1. cubic strontium iodate [Pa-3, no. 205]: r2SCAN rigidity modulus 10 GPa, Young modulus 24 GPa
2. tetragonal V3Tc2 intermetallic [I4/mmm, no. 139]: r2SCAN rigidity modulus 125 GPa, Young modulus 323 GPa
3. orthorhombic Ac3GeS2 [Pmma, no. 51]: r2SCAN rigidity modulus 37 GPa, Young modulus 94 GPa
4. monoclinic magnesium pyroarsenate [P21/c, no. 14]: r2SCAN rigidity modulus 62 GPa, Young modulus 153 GPa
5. tetragonal hafnium zinc germanide HfZnGe [I4/mmm, no. 139]: r2SCAN rigidity modulus 60 GPa, Young modulus 155 GPa
6. Y3Pa3Ge2Si9 [Pmm2]: r2SCAN rigidity modulus 53 GPa, Young modulus 136 GPa
7. trigonal NiPdAl3 intermetallic [P3m1, no. 156]: r2SCAN rigidity modulus 84 GPa, Young modulus 210 GPa
8. orthorhombic vanadium tungsten gallium boride VWGaB2 [Pmmn, no. 59]: r2SCAN rigidity modulus 164 GPa, Young modulus 405 GPa
9. Na2ZnSiO4 [Pc]: r2SCAN rigidity modulus 35 GPa, Young modulus 91 GPa
10. Ca2Y2HfCO2N2 [R3m]: r2SCAN rigidity modulus 108 GPa, Young modulus 262 GPa
11. rhombohedral yttrium rhodium silicide YRh3Si7 [R-3c, no. 167]: r2SCAN rigidity modulus 110 GPa, Young modulus 271 GPa
12. tetragonal CuHgBeAlTe4 [I-4, no. 82]: r2SCAN rigidity modulus 25 GPa, Young modulus 64 GPa
13. triclinic K8Sr8Sn8HCl39 [P1, no. 1]: r2SCAN+rVV10 rigidity modulus 14 GPa, Young modulus 35 GPa
14. tetragonal zirconium diphosphide [P4/nmm, no. 129]: r2SCAN rigidity modulus 44 GPa, Young modulus 120 GPa
15. TaW2Ge [P4/nmm]: r2SCAN rigidity modulus 121 GPa, Young modulus 309 GPa
16. triclinic K4Bi3SbO12 [P-1, no. 2]: r2SCAN rigidity modulus 28 GPa, Young modulus 74 GPa
17. monoclinic LiSi2N3 [Cc, no. 9]: r2SCAN rigidity modulus 131 GPa, Young modulus 316 GPa
18. ThAu2InAl [P4/nmm]: r2SCAN rigidity modulus 43 GPa, Young modulus 115 GPa
19. tetragonal scandium cadmium germanide Sc16CdGe11 [P-4, no. 81]: r2SCAN rigidity modulus 48 GPa, Young modulus 120 GPa
20. hexagonal YOs3Be2Al6 intermetallic [P6/mmm, no. 191]: r2SCAN rigidity modulus 105 GPa, Young modulus 259 GPa
21. trigonal Cs5Y6CuSe6S6 [P321, no. 150]: r2SCAN+rVV10 rigidity modulus 20 GPa, Young modulus 50 GPa
22. monoclinic palladium iridium oxide PdIrO4 [P2/m, no. 10]: r2SCAN rigidity modulus 94 GPa, Young modulus 244 GPa
23. monoclinic scandium sesquisulfide [P21/m, no. 11]: r2SCAN+rVV10 rigidity modulus 29 GPa, Young modulus 73 GPa
24. monoclinic Sr3La2Te2O12 [P21/c, no. 14]: r2SCAN rigidity modulus 44 GPa, Young modulus 114 GPa
25. TiV2MoO10 [P21]: r2SCAN+U rigidity modulus 38 GPa, Young modulus 86 GPa
26. orthorhombic ordered ZnSe0.5S0.5 [Pna21, no. 33]: r2SCAN rigidity modulus 32 GPa, Young modulus 84 GPa
27. Ta10O11 [P4/mmm]: r2SCAN rigidity modulus 71 GPa, Young modulus 190 GPa
28. orthorhombic Ni8Cu3ZnGa2Ge5 [Amm2, no. 38]: r2SCAN rigidity modulus 66 GPa, Young modulus 174 GPa
29. triclinic Li3CuGa2Al2Ge8N16 [P1, no. 1]: r2SCAN rigidity modulus 103 GPa
30. triclinic GdSb18As5S36 [P1, no. 1]: r2SCAN+rVV10 rigidity modulus 17 GPa, Young modulus 42 GPa
31. rhombohedral rhenium gallium arsenide Re6GaAs13 [R3m, no. 160]: r2SCAN rigidity modulus 120 GPa, Young modulus 294 GPa
32. hexagonal Hf2Re3Al intermetallic [P63/mmc, no. 194]: r2SCAN rigidity modulus 110 GPa, Young modulus 287 GPa